Computed values

HSE06 on r2SCAN geometries predicts that a Zn atom (bonded to 5 O; 3.93 Å from the defect) at interstitial H (charge -1; as a hydroxyl; nearest metals In at 2.3 Å, Ga at 2.5 Å, In at 2.5 Å, Ga at 2.8 Å and Zn at 3.0 Å) in a-InGaZnO4 (cooling rate 3 K/ps) (remark: such values missed their lab check; a learned potential made the glass; metals trap two of the electrons, and in HSE06 such forms are almost never as stable as charge +1) has a C_Q (e²qQ/h) of ⁶⁷Zn of 23.9 MHz.
r2SCAN molecular dynamics predicts that the recoil ejection of F from the surface of slab of Si0.5Ge0.5(100)-(2×1) with each dimer atom capped by a single H and HF subsequently added at an areal density of 0.8 nm⁻² (8.212 eV primary knock-on atom F, 0.76 Å deeper than the outermost atom, 1 F–Si bond to the slab, directed along the normal toward vacuum, 1.22 nm² cell, 0 K, one simulation) has a kinetic energy of the fluorine atom's motion normal to the surface at 64.56 fs into the trajectory of 1.07 eV and a kinetic energy of the fluorine atom's motion normal to the surface at 81.06 fs into the trajectory of 0.93 eV.
LC-ωPBE-D3(BJ)/SMD//B3LYP-D4 predicts that the aqueous cleavage of the Si-C bond of SiF-CH2 at a corner of the cage Si4(CH2)6, whose other corners bear H (a cluster model of SiC) by water (3 further explicit waters, in pure water, associative path) (remark: this method missed its lab check) has a free energy of activation ΔG_act (25 °C, max. rise from reactants or any prior minimum) of 197.0 kJ mol⁻¹ and a base-10 logarithm of the per-bond Eyring rate (s⁻¹) in neat water at 25 °C of -21.7.
ωB97M-V//ωB97X-D3(BJ) predicts that the gas-phase dissociation MgCpBr → MgBr + Cp (remark: not checked against measurements) has a BDE(0 K) of 3.62 eV.
HSE gives interstitial Hf in diamond cubic Si (Fd-3m) (charge +1, spin 3/2, about Td symmetry, nucleus: Si with 4 Si at 2.32 to 2.35 Å, 4.84 Å from the atom with the most spin, mean of 4 alike) (remark: the isotropic part lacks core polarization) a Fermi-contact hyperfine coupling a for silicon-29 of -8.55 MHz and an anisotropic part b of the silicon-29 hyperfine interaction (where A∥ = a + 2b) of -0.28 MHz.
ωB97M-V//ωB97X-D3(BJ) predicts that bond cleavage in isolated SnF2(OH)⁻ giving SnF2⁻ + OH (remark: not checked against measurements) has a ΔE of dissociation at 0 K of 4.25 eV.
r2SCAN with half a core hole gives an O atom (neighbours In at 2.12 Å (which has 6 O), In at 2.14 Å (6 O), In at 2.18 Å (5 O), In at 2.28 Å (4 O); 3.66 Å from the defect) at an O vacancy (charge 0; the missing O was bonded to 3 In; nearest metals In at 1.7 Å, In at 2.0 Å, In at 2.6 Å, Zn at 3.3 Å and In at 3.6 Å) in amorphous mixed oxide of indium, gallium and zinc in the atomic proportions 3:1:1 (1 eV line broadening, absolute energy scale set by the measured peak of ZnO) (remark: not checked against measurements; a learned potential made the glass) a X-ray absorption cross-section σ at O K-edge peak 1 of 2 of 1.00 Mb and an O K-edge absorption cross section at the 2nd of 2 peaks of 0.87 Mb.
ωB97M-V//r2SCAN+rVV10 gives Ga(NEt2)3 adsorbed on α-cristobalite SiO2(101) with 4.9 single silanols per nm² (associative (non-dissociative) adsorption at 0.61 nm⁻²) (remark: the same calculation in r2SCAN+rVV10 missed its lab check; counts from the monomer, though the vapour can be largely dimers; at best metastable, as a reacted form is lower in r2SCAN+rVV10) a ΔE_ads (negative means binding) of -1.33 eV.
r²SCAN gives V_O in cubic yttrium oxide (net magnetization 1 μB (q = +1), 0 μB (q = 0)) a ΔQ in the one-dimensional configuration coordinate diagram (+1/0) of 1.66 amu^½ Å and a max. atomic displacement, +1/0 of 0.08 Å.
CCSD(T)//ωB97X-D3(BJ) predicts that gaseous Zr(NMe2)(OH)2 (name: (dimethylamido)dihydroxozirconium) (remark: not checked against measurements) has a vertical ionization potential of 5.98 eV, an adiabatic ionisation energy of 5.90 eV and an electron affinity (vertical) of 0.27 eV.
PBEsol on r2SCAN+rVV10 geometries gives an m-HfO2 (-111) slab in vacuum (P21/c, 5 cation layers) (adsorbate-free (2 × 1) surface unit cell) (remark: not checked against measurements) a surface energy σ (mean of both faces) of 1.18 J/m2, a relative energy ΔE referenced to monoclinic P21/c bulk of 320.6 meV per cation and an abs(E_vac(top face) − E_vac(bottom face)) of 0.00 eV.
RPBE//rev-vdW-DF2 predicts that Ir(acac) adsorbed on Ir(211) (acac: acetylacetonate) (remark: the same calculation in rev-vdW-DF2 missed its lab check) has a formation energy ΔE_f with respect to solid iridium and gaseous CH4, H2O and H2 of 5.97 eV.
DFT-LDA predicts that Be,O-codoped wurtzite Al0.67Sc0.33N with 4.17% of the cation sites occupied by Be and 4.17% of the anion sites by O (no applied stress, one quasirandom Al30Sc16Be2N46O2 supercell, single-domain homogeneous reversal by way of the h-BN-type structure) (remark: the same calculation in r2SCAN+rVV10 missed its lab check; real films switch at far lower fields) has an E_c,int from the path's maximum slope, forward direction of 7.8 MV/cm and an intrinsic coercive field from the maximum slope of the switching path, backward of 8.6 MV/cm.
HSE06 (partly with r2SCAN force constants) + T-matrix and Boltzmann transport gives Be_C in 4H-silicon carbide (P63mc) (4H, C k site, +4 charge state, off-center Be, resembling a vacancy–interstitial pair, free-carrier scattering neglected, defect concentration 1×10²⁰ cm⁻³) (remark: the same calculation in r2SCAN missed its lab check on dopants that give free carriers; the defect's scattering is probably a little low; from a small supercell, whose images affect the defect strongly) a mean phonon-defect scattering rate at 2 THz (force-constant perturbation only) of 0.28 ns⁻¹, a mean phonon-defect scattering rate at 3 THz (force-constant perturbation only) of 2.0 ns⁻¹, a mean phonon-defect scattering rate at 4 THz (force-constant perturbation only) of 42 ns⁻¹, a mean phonon-defect scattering rate at 6 THz (force-constant perturbation only) of 210 ns⁻¹, a mean phonon-defect scattering rate at 8 THz (force-constant perturbation only) of 130 ns⁻¹ and a mean phonon-defect scattering rate at 12 THz (force-constant perturbation only) of 170 ns⁻¹.
B2GP-PLYP-D3(BJ)//ωB97X-D3(BJ) predicts that the gas-phase dissociative electron attachment e⁻ + TeMe(vinyl) → TeMe⁻ + C2H3 (remark: not checked against measurements) has a reaction threshold energy from thermochemistry at 0 K of 1.03 eV.
transition-state theory on r2SCAN-D4//PBE0-D3(BJ) gives the gas-phase reaction Ge2H6 + HF → GeH3F + GeH4 (remark: not checked against measurements; the barrier from the reactants' complex may be much higher) a log10 of the rate per molecule in s⁻¹ at a co-reactant partial pressure of 100 Pa and 200 °C of -13.6, a log10 of the rate per molecule in s⁻¹ at a co-reactant partial pressure of 100 Pa and 300 °C of -10.5 and a log10 of the rate per molecule in s⁻¹ at a co-reactant partial pressure of 100 Pa and 400 °C of -8.3.
HSE06 ΔSCF on r2SCAN+rVV10 geometries gives a surface Zr atom (bonded to 6 O, and to N of the adsorbate; 1.2 Å below the adsorbate-free surface's top heavy atom) beside intact adsorbed SiMe3(NHSiMe3) on hydroxylated monoclinic ZrO2(-111), with 4.5 bridging OH per nm² (coverage 0.75 per nm²) (remark: its lab check passed, but had no case like this; its calibration, in a metal, may not carry over; a bond of the surface opens; less sure for a transition metal in a compound) a binding energy E_b of the zirconium 3d5/2 level with respect to the vacuum level of the surface without adsorbates (calibrated to one measured line) of 186.40 eV.
ωB97M-V/SMD//B3LYP-D4 gives the first intermediate in the aqueous cleavage of the B-N bond of B(OH)2-NHB(NH2)2 (a cluster model of boron nitride) by HF2⁻ (3 further explicit waters, etchant at 1 mol/L, associative path; at this point: adduct) a Wiberg bond order (WBO) of the boron–nitrogen bond to the leaving group of 0.77, an IAO partial charge of the central B of 0.89 e, a q_IAO(leaving N) of -0.87 e and a Wiberg bond index of the newly formed B–F bond of 0.61.
r2SCAN + T-matrix and Boltzmann transport predicts that P_i in aluminum nitride (AlN) (1E20 defects/cc, defect charge -1, free-carrier scattering off) (remark: this method missed its lab check on dopants that give free carriers; the defect's scattering is probably a little low) has a mean phonon-defect scattering rate at 2 THz (force-constant perturbation only) of 8.3 ns⁻¹, a mean phonon-defect scattering rate at 3 THz (force-constant perturbation only) of 170 ns⁻¹, a mean phonon-defect scattering rate at 4 THz (force-constant perturbation only) of 200 ns⁻¹, a mean phonon-defect scattering rate at 6 THz (force-constant perturbation only) of 170 ns⁻¹, a mean phonon-defect scattering rate at 8 THz (force-constant perturbation only) of 170 ns⁻¹ and a mean phonon-defect scattering rate at 12 THz (force-constant perturbation only) of 160 ns⁻¹.
r2SCAN + Landauer transport gives the Σ75 (7-51)[11-2] symmetric tilt grain boundary in CsCl-type NiAl (remark: this method missed its lab check on pure metals' clean boundaries; may depend on the cell's size) a RA product of 0.621 fΩ m², a 1 − T̄ (T̄ = mean electron transmission probability) of 39.1 % and a Landauer–Büttiker conductance per unit area of 0.6289 ×10¹⁵ S/m².
r²SCAN gives an In atom (bonded to 6 O; 3.71 Å from the defect) at an O vacancy holding two H (charge +2; as one H on metal and a hydroxyl; the missing O was bonded to 2 In and 1 Ga; nearest metals Ga at 1.9 Å, In at 2.3 Å, In at 2.3 Å, Ga at 3.6 Å and In at 3.7 Å) in amorphous indium-gallium oxide (1:1 In:Ga) (remark: such values missed their lab check, which had only other elements; a learned potential made the glass) a ¹¹⁵In NQCC (C_Q) of -142 MHz and an electric field gradient asymmetry parameter of 0.79.
PBE0-D3(BJ) predicts that the gas-phase reaction Ti(NMe2)4 → TiH(NMe2)3 + MeN=CH2 (remark: not checked against measurements) has an enthalpy of activation, ΔH‡, at T = 298 K for one step of 205.6 kJ mol⁻¹ and an activation entropy ΔS‡ at T = 298 K and p = 1 bar for a single step of -11 J/(mol K).
r2SCAN+rVV10//rev-vdW-DF2 gives the reaction AlH(N(CH3)3)* → AlH* + N(CH3)3* on Al-terminated θ-CuAl2(001) (remark: the same calculation in rev-vdW-DF2 missed its lab check) a reaction barrier measured from the adsorbed reactant of 0.67 eV.
ωB97M-V/C-PCM//B3LYP-D4 predicts that the aqueous oxidation of the Ge-Te bond of GeH2(OH)-TeGeH3 (a cluster model of GeTe) by Br2 (3 further explicit waters, etchant at 1 mol/L, multistep oxidation) (remark: this method missed its lab check; in ωB97M-V/SMD it lies below a neighboring minimum, so is no barrier from that side) has a ΔG_TS1 relative to the sum of the isolated reactants (Te–Br bond making, T = 25 °C) of 35.2 kJ mol⁻¹.